the gas-phase reaction PbF4 → PbF3 + F was studied in ωB97M-V//PBE0-D3(BJ), where its BDE at 298 K equals 302.2 kJ mol⁻¹, its ΔG_rxn at 298 K and 1 bar equals 258 kJ mol⁻¹, its ΔG_rxn at 500 K and 1 bar equals 227 kJ mol⁻¹ and its ΔG_rxn at 700 K and 1 bar equals 197 kJ mol⁻¹.
the gas-phase reaction MgCl(NEt2) → MgCl + NEt2 was studied in ωB97M-V//PBE0-D3(BJ) (remark: not checked against measurements), where its BDE at 298 K equals 297.1 kJ mol⁻¹, its ΔG_rxn at 298 K and 1 bar equals 249 kJ mol⁻¹, its ΔG_rxn at 500 K and 1 bar equals 216 kJ mol⁻¹ and its ΔG_rxn at 700 K and 1 bar equals 182 kJ mol⁻¹.